| formula | symmetry | system | method | remark | result |
|---|---|---|---|---|---|
| MoO<sub>2</sub>Cl<sub>2</sub>* → MoO<sub>2</sub>Cl* + Cl* on Mo(110) with 5.3 × 10¹⁴ Cl atoms/cm² present beforehand | - | supercell area of 1.12 nm² | rev-vdW-DF2 | this method missed its lab check on clean surfaces' barriers; the layer rearranges into a higher form than its reference, and a lower one may exist; an adsorbed state may be short-lived; it may split as it lands | forward activation barrier from the adsorbed reactant 0.20 eV |
| a Si dangling bond (backed by two Si and one O) with added Cl near the interface of Al2O3 on Si(001) | - | 0.6 Å into the Si from interface 2, the lower (001) face of Si against Al2O3 | HISS | one site in one model; shallow levels aren't counted; a lower structure may be missing | q for all E<sub>F</sub> within the Si band gap 0.00 e |
| InGaZnO<sub>4</sub> | P2/m, #10 | oxygen interstitial, Ga and Zn ordered in rows, charge +1, spin 1/2, about Cs symmetry, nucleus: O with 1 Zn at 2.00 Å and 3 In at 2.15 to 2.18 Å, 3.8 Å from the atom with the most spin, mean of 2 alike | r2SCAN on HSE06 geometries | the state is in doubt; in a test radical the isotropic part was over 25% off the all-electron value | ¹⁷O Fermi contact term -6.64 MHz; ¹⁷O anisotropic hfi parameter (A∥ − a)/2 -6.85 MHz |
| asymmetric 46.4° grain boundary (12 -11 5)/(16 -3 -5) (Σ29) in fcc Rh | - | - | r2SCAN | - | excess volume per area, ΔV/A 0.28 angstrom; minimum Rh-Rh internuclear distance 2.40 angstrom |
| nitrogen-on-oxygen substitutional defect in amorphous indium-gallium-zinc oxide (In:Ga:Zn molar ratio of 10:1:1) | - | O site originally coordinated by Ga (1.83 Å), Zn (1.94 Å) and In (2.13 Å) | r2SCAN | a learned potential made the glass; not checked against measurements, and a related check on crystals missed; a single hole may be bound too weakly; one site in one model; may include the glass's own relaxation | (+1/0) defect level below the bottom of the conduction band 0.35 eV; (0/-1) defect level below the bottom of the conduction band -0.46 eV; (+1/0) defect level above the top of the valence band 0.81 eV; (0/-1) defect level above the top of the valence band 1.62 eV |
| diamond cubic Si | Fd-3m | Tl on Si's site, net spin 1 μB at charge 0 and 0 μB at charge -1 | HISS | such values missed their lab check | vertical photoluminescence energy for electron capture at charge 0 0.93 eV; vertical absorption energy for exciting a valence band electron to the defect at charge 0 0.49 eV |
| α-cristobalite-type SiO<sub>2</sub>(101) with 4.9 CH<sub>3</sub>/nm² attached to surface silicon atoms | - | surface Si atom (bonded to 4 O; 2.8 Å below the surface's top heavy atom; one of 4 alike) | r2SCAN on r2SCAN+rVV10 geometries | - | ground-state q<sub>Bader</sub>(Si) 3.23 e; q<sub>Bader</sub>(Si) with the core hole (hole charge included) 3.51 e |
| the aqueous cleavage of the Si-N bond of Si(NHSiH3)2F-NHSiH3 (a cluster model of silicon nitride) by F⁻ | - | 3 further explicit waters, etchant at 1 mol/L, associative path | LC-ωPBE-D3(BJ)/SMD//B3LYP-D4 | this method missed its lab check; the change with temperature is unreliable; ωB97M-V's Si-N barriers are far below those from measured etch rates | base-10 logarithm of the per-bond Eyring rate in s⁻¹ at 80 °C and an etchant concentration of 1 mol L⁻¹ -2.1 |